Cd$_{3}$Zn$_{2}$S$_{3}$Se$_{2}$ (space group R3m) | Stillinger-Weber (force field) | lowest q = 0 optical phonon frequency ν$_{opt}$ (minus sign if imaginary) 50.10 cm-1
Hf$_{3}$ZrO$_{8}$ (hafnium zirconium oxide) (space group Immm) | SevenNet-0 (machine-learned potential) | lowest q = 0 optical phonon frequency ν$_{opt}$ (minus sign if imaginary) 74.25 cm-1
NiCu2Al4 (space group R3m) | MACE-MPA-0 (machine-learned potential) | lowest q = 0 optical phonon frequency ν$_{opt}$ (minus sign if imaginary) 63.62 cm-1
SrCa$_{2}$F$_{6}$ (strontium calcium fluoride) (space group I4/mmm) | PBEsol | lowest q = 0 optical phonon frequency ν$_{opt}$ (minus sign if imaginary) 102.8 cm-1 | mean electronic dielectric constant ε$_{∞}$ 2.306
Cu2InAlO4 (space group P-3m1) | PBEsol | lowest q = 0 optical phonon frequency ν$_{opt}$ (minus sign if imaginary) 50.43 cm-1 | mean electronic dielectric constant ε$_{∞}$ 5.546
Co3Cu2 (space group C2/m) | MEAM (force field) | lowest q = 0 optical phonon frequency ν$_{opt}$ (minus sign if imaginary) 159.0 cm-1
HfSiC2 (space group P3m1) | PET-MAD-S 1.6+D3(BJ) (machine-learned potential) | lowest q = 0 optical phonon frequency ν$_{opt}$ (minus sign if imaginary) 46.16 cm-1
Mn$_{2}$SiGe (space group P2$_{1}$) | PET-OMat-S (machine-learned potential) | lowest q = 0 optical phonon frequency ν$_{opt}$ (minus sign if imaginary) 136.6 cm-1
Na$_{3}$Ag$_{2}$Cl$_{5}$ (sodium silver chloride) (space group Immm) | r2SCAN | lowest q = 0 optical phonon frequency ν$_{opt}$ (minus sign if imaginary) 40.36 cm-1
Ga$_{3}$AlAs$_{2}$Sb$_{2}$ (space group P3m1) | SevenNet-0+D3(BJ) (machine-learned potential) | lowest q = 0 optical phonon frequency ν$_{opt}$ (minus sign if imaginary) 31.32 cm-1
Al5PAs4 (space group R3m) | PBE | lowest q = 0 optical phonon frequency ν$_{opt}$ (minus sign if imaginary) 52.91 cm-1
MnZnCl4 (space group C2/m) | rVV10 | lowest q = 0 optical phonon frequency ν$_{opt}$ (minus sign if imaginary) 63.94 cm-1
PtCuAl$_{3}$ intermetallic (space group P3m1) | PBE | lowest q = 0 optical phonon frequency ν$_{opt}$ (minus sign if imaginary) 107.0 cm-1
LiInTe$_{2}$ (lithium indium telluride) (space group P3m1) | PBE | lowest q = 0 optical phonon frequency ν$_{opt}$ (minus sign if imaginary) 27.14 cm-1
Ti$_{3}$Nb$_{3}$Bi$_{2}$ intermetallic (space group R32) | PBEsol | lowest q = 0 optical phonon frequency ν$_{opt}$ (minus sign if imaginary) 69.45 cm-1
Ni$_{2}$SiGe (space group Pmc2$_{1}$) | MACE-MPA-0 (machine-learned potential) | lowest q = 0 optical phonon frequency ν$_{opt}$ (minus sign if imaginary) 121.4 cm-1
AgCu$_{2}$Sn intermetallic (space group Pmn2$_{1}$) | PBEsol | lowest q = 0 optical phonon frequency ν$_{opt}$ (minus sign if imaginary) 63.74 cm-1
MnFeNi$_{2}$ intermetallic (space group P4/mmm) | SevenNet-0 (machine-learned potential) | lowest q = 0 optical phonon frequency ν$_{opt}$ (minus sign if imaginary) 100.2 cm-1
HfTi$_{3}$N$_{2}$ (hafnium titanium nitride) (space group Amm2) | PET-OMAD-S (machine-learned potential) | lowest q = 0 optical phonon frequency ν$_{opt}$ (minus sign if imaginary) 95.71 cm-1
Zn$_{6}$SSe$_{5}$ (space group Cm) | PET-OMAD-S (machine-learned potential) | lowest q = 0 optical phonon frequency ν$_{opt}$ (minus sign if imaginary) 54.26 cm-1
LuGaO$_{3}$ (lutetium gallium oxide) (space group C2/m) | MACE-MPA-0 (machine-learned potential) | lowest q = 0 optical phonon frequency ν$_{opt}$ (minus sign if imaginary) 49.29 cm-1
Nb$_{2}$WMo intermetallic (space group Cmmm) | PBEsol | lowest q = 0 optical phonon frequency ν$_{opt}$ (minus sign if imaginary) 94.25 cm-1
Sn$_{2}$SiGe$_{3}$ (space group P3m1) | MACE-MPA-0 (machine-learned potential) | lowest q = 0 optical phonon frequency ν$_{opt}$ (minus sign if imaginary) 42.86 cm-1
TiNbAl$_{6}$ intermetallic (space group C2/m) | PET-OMAD-S (machine-learned potential) | lowest q = 0 optical phonon frequency ν$_{opt}$ (minus sign if imaginary) 162.4 cm-1
Ni$_{2}$Ge$_{3}$ (nickel germanide) (space group P$\bar{3}$m1) | PBE | lowest q = 0 optical phonon frequency ν$_{opt}$ (minus sign if imaginary) 64.37 cm-1
Mo$_{2}$Re intermetallic (space group Fmmm) | PET-OMAD-S (machine-learned potential) | lowest q = 0 optical phonon frequency ν$_{opt}$ (minus sign if imaginary) 108.5 cm-1
NiSiAs (space group F$\bar{4}$3m) | PET-OMat-S (machine-learned potential) | lowest q = 0 optical phonon frequency ν$_{opt}$ (minus sign if imaginary) 187.3 cm-1
NiSnSb2 (space group R3m) | SevenNet-0 (machine-learned potential) | lowest q = 0 optical phonon frequency ν$_{opt}$ (minus sign if imaginary) 34.18 cm-1
Li$_{2}$PdH$_{4}$ (lithium palladium hydride) (space group I4/mmm) | LDA | lowest q = 0 optical phonon frequency ν$_{opt}$ (minus sign if imaginary) 239.8 cm-1
Pd5Ni (space group P-3m1) | PET-OMat-S (machine-learned potential) | lowest q = 0 optical phonon frequency ν$_{opt}$ (minus sign if imaginary) 45.30 cm-1
TiMoCoAu intermetallic (space group P4mm) | PBE | lowest q = 0 optical phonon frequency ν$_{opt}$ (minus sign if imaginary) 112.7 cm-1
CdMnTe$_{2}$ (cadmium manganese telluride) (space group P3m1) | PBEsol (remark: not the ground state) | lowest q = 0 optical phonon frequency ν$_{opt}$ (minus sign if imaginary) 30.91 cm-1